Simulation summary

With RPBE//r2SCAN+rVV10, we obtain for the reaction Sc(CH3COO)3* → Sc vacancy + Sc(CH3COO)3(g) at a top Sc atom (originally bonded to 5 F) on ScF₃(100) at its fivefold site (surface unit cell of 1.62 nm²) (remark: not checked against measurements; a state may be metastable; includes a rearrangement of the surface; the vacancy's form may be peculiar to r2SCAN+rVV10) a desorption energy (E_des) of the etch product of 3.13 eV.

Calculations on the reaction Hf(HCOO)2* + 2 F* → Hf vacancy + HfF2(HCOO)2(g) at a top Hf atom (originally bonded to 6 F) on HfOF₂ in the amorphous phase (surface unit cell of 1.39 nm²) with r2SCAN+rVV10 (remark: not checked against measurements; a state may be metastable; one site of one small amorphous model) yield a desorption energy (E_des) of the etch product of 4.07 eV.

With r2SCAN+rVV10, we obtain for the reaction Li(dmae)* → Li vacancy + Li(dmae)(g) (dmae = 2-dimethylaminoethoxide) at a top Li atom (originally bonded to 5 F) on (100)-oriented LiF surface (surface unit cell of 1.18 nm²) (remark: not checked against measurements) a desorption energy (E_des) of the etch product of 3.84 eV.

With ωB97M-V//r2SCAN+rVV10, we obtain for the reaction Ga(THF)2* + 3 F* → Ga vacancy + GaF3(THF)2(g) at a top Ga atom (originally bonded to 3 F and 2 O) on surface-fluorinated β-Ga₂O₃(010), 11.6 F nm⁻² (surface unit cell of 1.37 nm²) (remark: not checked against measurements; a state may be metastable; the surface is metastable, as it has a lower form) a desorption energy (E_des) of the etch product of 4.59 eV.

Calculations on the reaction Ga(HCOO)2* + F* → GaF(HCOO)2(g) at the added Ga atom (originally bonded to 6 F) on GaF₃(01-12) + 1 GaF₃ unit (surface unit cell of 2.01 nm²) with RPBE//r2SCAN+rVV10 (remark: not checked against measurements; a state may be metastable) yield a desorption energy (E_des) of the etch product of 1.11 eV.

With RPBE//r2SCAN+rVV10, we obtain for the reaction Sn(tfac)4* → Sn vacancy + Sn(tfac)4(g) (tfac = trifluoroacetylacetonate) at a top Sn atom (originally bonded to 6 F) on (001)-oriented SnF₄ surface (surface unit cell of 1.65 nm²) (remark: not checked against measurements; a state is an ion pair, not a neutral adsorbed molecule; a state may be metastable) a desorption energy (E_des) of the etch product of 0.20 eV.

With RPBE//r2SCAN+rVV10, we obtain for the reaction SnH4* → Sn vacancy + SnH4(g) at a top Sn atom (originally bonded to 5 O and 1 F) on fluorinated (110) face of rutile-phase SnO₂ carrying 9.3 fluorine atoms per square nanometer (surface unit cell of 1.29 nm²) (remark: not checked against measurements; a state may be metastable; sensitive to the slab's thickness; the last uptake includes an O atom's return to its site) a desorption energy (E_des) of the etch product of 0.35 eV.

With HSE06-D3(BJ)//r2SCAN+rVV10, we obtain for the reaction Hf* + 4 F* → Hf vacancy + HfF4(g) at a top Hf atom (originally bonded to 6 F) on (-111)-oriented HfF₄ surface (surface unit cell of 1.78 nm²) (remark: not checked against measurements) a desorption energy (E_des) of the etch product of 2.79 eV.

Calculations on the reaction Cu(TMEDA)* + Cl* → Cu vacancy + CuCl(TMEDA)(g) (TMEDA = tetramethylethylenediamine) at a top Cu atom (originally bonded to 3 Cl) on (110)-oriented CuCl surface (surface unit cell of 1.60 nm²) with RPBE//r2SCAN+rVV10 (remark: not checked against measurements; the whole slab distorted, so it may not be the real surface) yield a desorption energy (E_des) of the etch product of 0.21 eV.

With ωB97M-V//r2SCAN+rVV10, we obtain for the reaction Hf(N2H4)* + 4 F* → Hf vacancy + HfF4(N2H4)(g) at a top Hf atom (originally bonded to 6 F; already out on the surface, 6.3 Å from its lattice site) on fluorinated monoclinic HfO2(-111), with 18.3 F per nm² (in a rebuilt form of the surface, 1.31 nm² cell) (remark: not checked against measurements; the surface has many rebuilt forms, and lower ones may exist; the surface is metastable, as it has a lower form) a desorption energy (E_des) of the etch product of 3.08 eV.

Calculations on the reaction Ni(CH3COO)2* → Ni(CH3COO)2(g) at the added Ni atom (originally bonded to 3 Ni) on Ni(111) surface with an adatom (surface unit cell of 1.30 nm²) with rev-vdW-DF2//r2SCAN+rVV10 (remark: not checked against measurements; a structure isn't fully relaxed; another spin state is close in energy) yield a desorption energy (E_des) of the etch product of 2.25 eV.

With rev-vdW-DF2//r2SCAN+rVV10, we obtain for the reaction Ni(en)* + 2 Cl* → NiCl2(en)(g) (en = ethylenediamine) at the added Ni atom (originally bonded to 4 Cl) on NiCl₂(10-14) + 1 NiCl₂ unit (surface unit cell of 1.44 nm²) (remark: not checked against measurements) a desorption energy (E_des) of the etch product of 1.83 eV.

Calculations on the reaction Al(CF3COO)2* + F* → Al vacancy + AlF(CF3COO)2(g) at a top Al atom (originally bonded to 3 F and 3 O) on α-Al₂O₃(0001) slab with a fluorinated surface holding 10.2 F per nm² (on a reconstructed surface, cell area 1.37 nm²) with ωB97M-V//r2SCAN+rVV10 (remark: not checked against measurements; the surface has many rebuilt forms, and lower ones may exist) yield a desorption energy (E_des) of the etch product of 5.93 eV.

Calculations on the reaction NiBr2* → Ni vacancy + NiBr2(g) at a top Ni atom (originally bonded to 5 F) on NiF2(110) (1.20 nm² cell) with RPBE//r2SCAN+rVV10 (remark: not checked against measurements) yield a desorption energy (E_des) of the etch product of 1.43 eV.

With RPBE//r2SCAN+rVV10, we obtain for the reaction La(CF3COO)3* → La vacancy + La(CF3COO)3(g) at a top La atom (originally bonded to 8 Cl) on (10-10)-oriented LaCl₃ surface (surface unit cell of 1.96 nm²) (remark: not checked against measurements) a desorption energy (E_des) of the etch product of 1.32 eV.

Calculations on the reaction ZrI2* + 2 F* → Zr vacancy + ZrF2I2(g) at a top Zr atom (originally bonded to 6 F) on ZrF₄ in the amorphous phase (surface unit cell of 1.39 nm²) with HSE06-D3(BJ)//r2SCAN+rVV10 (remark: not checked against measurements; one site of one small amorphous model) yield a desorption energy (E_des) of the etch product of 2.53 eV.